We ran CCSD(T)//ωB97X-D3(BJ) on the gas-phase dissociative ionization e⁻ + GeMeI3 → GeMeI2⁺ + I + 2 e⁻ (remark: not checked against measurements) and found that its thermochemical threshold energy at 0 K is 9.76 eV.
We ran optB88-vdW//rev-vdW-DF2 on orthorhombic Co2Si (remark: not checked against measurements; a lower electronic state may exist) and found that its harmonic free energy of formation at 200 °C is -0.364 eV/atom, its harmonic free energy of formation at 300 °C is -0.363 eV/atom and its harmonic free energy of formation at 400 °C is -0.361 eV/atom.
We ran DD-RSH-CAM on a boron-on-beryllium substitution (B_{Be}) in α-BeO (remark: this method missed its lab check) and found that its highest stable charge is 1 e and its lowest stable charge is -1 e.
When HCHO adsorbate on a bare m-HfO2(-111) slab (molecular adsorption, coverage 0.76 nm⁻²) is calculated with r2SCAN+rVV10 (remark: a bond of the surface opens), the deformation energy of the surface is 1.68 eV, the deformation energy of the adsorbate is 1.62 eV, the interaction energy of the deformed adsorbate and surface is -5.24 eV, the nonlocal dispersion term of the adsorption energy is -0.19 eV, the zero-point energy change on adsorption is 0.18 eV and the highest harmonic wavenumber of the adsorbate is 3013 cm-1.